## hydroxylated α-Al<sub>2</sub>O<sub>3</sub>(0001) (15.3 bridging OH/nm²), C atom (in C4H10O2Si; bonded to 3 H and C; one of 2 alike) of the adsorbed product of the step O-H* + O-Si(OEt)3* → (O)2Si(OEt)2* + EtOH (earlier: Si(OEt)4 binds at O-H and loses OEt as EtOH), adsorbed at an areal density of 0.73/nm²
r2SCAN ΔSCF on r2SCAN+rVV10 geometries results
remark: not checked against measurements; the product may have lower forms
ΔE<sub>B</sub>(C 1s) versus C bonded to 3 H and C in Si(OEt)4 vapour: -0.99 eV
initial-state part of the C 1s shift (relative to C bonded to 3 H and C in gaseous Si(OEt)4): -0.29 eV
final-state (screening) part of the C 1s shift (relative to C bonded to 3 H and C in gaseous Si(OEt)4): -0.70 eV

## monoclinic ZrO<sub>2</sub> (P2<sub>1</sub>/c), N<sub>O</sub>–N<sub>O</sub>, charge -1, spin 1/2, on the O site with 4 Zr at a mean 2.21 Å and the O site with 4 Zr at a mean 2.21 Å, about Ci symmetry, nucleus: Zr with 5 O at 2.07 to 2.30 Å and 2 N at 2.12 to 2.26 Å, 2.12 Å from the atom with the most spin, mean of 2 alike
r2SCAN on HSE06 geometries results
remark: this charge is never the stable one
spin density integrated over the atom's Voronoi cell: 0.002 electrons

## SrTiO<sub>3</sub> in the cubic Pm-3m structure with 4.17% of the O atoms replaced by Cl (2.1×10²¹ cm⁻³), periodic charge-neutral doping, pristine r2SCAN lattice constants
r2SCAN results
remark: the same calculation in HSE06 missed its lab check; forms that distort the whole host were lower
SOC-induced change in the optical effective mass (undoped host, rigid-band approximation, same electron concentration): 0.0 %

## anatase (TiO<sub>2</sub>), Al<sub>Ti</sub>–N<sub>O</sub>, charge +1, spin 1/2, about Cs symmetry, nucleus: O with 1 Al at 1.89 Å and 2 Ti at 1.90 to 1.96 Å, 2.66 Å from the atom with the most spin, mean of 2 alike
r2SCAN on HSE06 geometries results
¹⁷O NQCC: -0.90 MHz
spin density integrated over the atom's Voronoi cell: 0.014 electrons

## diamond-cubic Ge, In<sub>Ge</sub>–S<sub>Ge</sub>, at the measured lattice, charge 0, spin 1/2, about C3v symmetry, nucleus: Ge with 4 Ge at 2.45 Å, 7.93 Å from the atom with the most spin, mean of 6 alike
r2SCAN on HSE06 geometries results
remark: the cell is far too small for this state; sensitive to the k-mesh
spin density integrated over the atom's Voronoi cell: 0.009 electrons

## CH<sub>3</sub>CH(CH<sub>3</sub>)OH* → CH<sub>3</sub>CH(CH<sub>3</sub>)O* + H* on Ru(0001) at a precoverage of 1.3 COD per nm², 1.59 nm² cell, cod: 1,5-cyclooctadiene
rev-vdW-DF2 results
oxygen-hydrogen distance in the activated complex (bond being broken): 1.41 Å
magnitude of the imaginary vibrational wavenumber at the saddle point, slab kept rigid: 1163 cm⁻¹
transition-state net Bader charge of the adsorbate: -0.40 e
zero-point energy correction to the forward activation energy: -0.23 eV

## hydrolysis of the Mo–O bond in the MoO<sub>3</sub> cluster model MoO<sub>2</sub>(OH)-OMoO<sub>2</sub>OH by H2O in aqueous solution, 4 extra explicit H2O, pure water, hydrolysis reaction
r2SCAN-D4/SMD//B3LYP-D4 results
remark: this method missed its lab check; the change with temperature is unreliable; the metal has fewer neighbors than in many solids, so may react far more easily than its film; the metal may hold too few waters; ωB97M-V's barriers on metals are below measured ones; forms with a further bridge, which can be much lower, were left out
log10 of the reaction rate per bond in 1/s from the Eyring equation for pure water at 80 °C: 10.3
log10 of the reaction rate per bond in 1/s from the Eyring equation for pure water at 160 °C: 9.2

## clean (11-20) AlN, neutral Mg atom on Al's site, cell area 1.07 nm²
rev-vdW-DF2//r2SCAN+rVV10 results
remark: r2SCAN+rVV10 missed its lab check; a state is metallic, and so sensitive to the k-mesh
segregation energy to the third atomic layer referenced to the fifth, negative if favourable: -0.15 eV

## CO<sub>2</sub>(ads) → CO(ads) + O(ads) on Ir(211) with a preadsorbed CO density of 9.1 nm⁻², supercell area of 1.09 nm²
RPBE//rev-vdW-DF2 results
remark: not checked against measurements
reaction energy for separately adsorbed reactants and products: 1.26 eV

## β-Si<sub>3</sub>N<sub>4</sub>(0001) with 6.0 NH<sub>2</sub>/nm² and 6.0 NH/nm², band of the rock of NH2 bonded to Si (the 3rd highest in wavenumber of 3 such; one mode per cell) at the reacting site after the step N-HfCl(NH2)2* + NH3 → N-Hf(NH2)3* + HCl (earlier: HfCl4 binds at N-H and loses Cl as HCl, then NH3 replaces the grafted group's Cl with NH2, releasing HCl (twice)), 1.5 nm² surface cell
r2SCAN+rVV10 results
remark: not checked against measurements; the product may have lower forms; less sure, as it couples to atoms that were held
integrated IR absorption intensity per cell, polarised along the surface normal: 3.6 km/mol

## Cu (Fm-3m), adsorbed I* on the (111) facet, unreconstructed stepped (332) surface, 11.7 Å wide terraces, close-packed B steps with triangular microfacets, I adsorbed in hcp hollows at the step every 7.6 Å, each bound to 1 edge Cu and 2 terrace Cu
r2SCAN+rVV10 on rescaled PBEsol geometries results
remark: not checked against measurements
ΔE vs. lowest-energy terrace site: -0.09 eV

## zinc-blende GaP (F-43m), Sn migration by the vacancy mechanism, path: the lowest for long-range travel, on Ga's site, paired with a vacancy of Ga, charge -2
r2SCAN results
remark: a rival form or path lies close; not checked against measurements
lowest principal component of the activation elastic dipole tensor, transition state minus the orientation average of the ground state (positive if the crystal expands): -4.1 eV
intermediate principal component of the activation elastic dipole, saddle point minus orientation-averaged ground state (positive if it expands the crystal): 0.0 eV
largest eigenvalue of ΔP<sub>ij</sub> = P<sub>ij</sub>(saddle) − ⟨P<sub>ij</sub>(ground state)⟩ averaged over orientations (positive for lattice expansion): 5.7 eV